DFT results

Calculations on the reaction H* + H* → H2(g) (recombinative desorption) at the two atoms of one dimer (Si-H and Si-H) on Si0.5Ge0.5(001)-(2×1), H-covered (A = 2.46 nm² per surface cell) with r²SCAN+rVV10 (remark: one random arrangement of the alloy) yield a R(H-H) in the transition-state geometry, new bond of 0.96 Å, a transition-state interatomic distance of the Si–H bond broken in the reaction, smaller of two values of 1.69 Å, a TS bond length of the longer of the two Si–H bonds that are cleaved of 2.11 Å and a lower bound on the imaginary vibrational wavenumber of the transition state of 832 cm^-1.